Computed values

| crystal | system | method | remark | result |
|---|---|---|---|---|
| slab model of the orthorhombic Pca21 Hf0.5Zr0.5O2 (010) surface (free-standing, 8 cation layers) | spontaneous polarization along c, Hf/Zr/Hf/Zr plane sequence, top and bottom surfaces each with 2 H2O added per 27 Å² | one-shot HSE06 on r2SCAN+rVV10 orbitals and geometries | not checked against measurements; sensitive to the arrangement of H; the k-mesh can miss a band edge | electron affinity (from the bulk band edge, mean of both faces) 2.16 eV |
| a free-standing (101) film of 5 cation layers cut from polar orthorhombic (Pca21) HfO2 | polar axis c, bare | r2SCAN+rVV10 | not checked against measurements; it may have no barrier to the lower form; only metastable; the k-mesh can miss a band edge | electron affinity (polarization's positive face) 1.61 eV |